r²SCAN+rVV10 run on a 2-atom Zn cluster on bare TiN(100), lowest flat-lying form finished: shortest Zn-Zn bond length in the cluster = 2.65 Å, minimum distance to surface N atoms = 2.23 Å, total Bader charge of the cluster = -0.19 e, Hirshfeld net spin population N↑ − N↓ of the cluster = 0.0 μ_B, metal–support adhesion energy of the whole cluster, with the free cluster held in its adsorbed shape (positive if bound) = 1.21 eV
r²SCAN+rVV10 run on a 2-atom Zn cluster on Cu(100), lowest heaped or upright form finished: shortest Zn-Zn bond length in the cluster = 2.51 Å, minimum distance to surface Cu atoms = 2.43 Å, total Bader charge of the cluster = 0.23 e, Hirshfeld net spin population N↑ − N↓ of the cluster = 0.0 μ_B, metal–support adhesion energy of the whole cluster, with the free cluster held in its adsorbed shape (positive if bound) = 2.31 eV
GGA-PBEsol run on Zn_6 cluster adsorbed on Rh(111), lowest heaped or upright form finished: shortest Zn-Zn bond length in the cluster = 2.47 Å, minimum distance to surface Rh atoms = 2.49 Å, total Bader charge of the cluster = 1.24 e, Hirshfeld net spin population N↑ − N↓ of the cluster = 0.0 μ_B, metal–support adhesion energy of the whole cluster, with the free cluster held in its adsorbed shape (positive if bound) = 10.62 eV
r²SCAN+rVV10 run on cluster of 2 Zn atoms on the clean β-Si3N4(0001) surface, lowest flat-lying form (remark: the surface is metastable, as it has a lower form; the flat form isn't level) finished: shortest Zn-Zn bond length in the cluster = 3.00 Å, minimum distance to surface N atoms = 1.99 Å, total Bader charge of the cluster = 1.61 e, Hirshfeld net spin population N↑ − N↓ of the cluster = 0.1 μ_B, metal–support adhesion energy of the whole cluster, with the free cluster held in its adsorbed shape (positive if bound) = 3.58 eV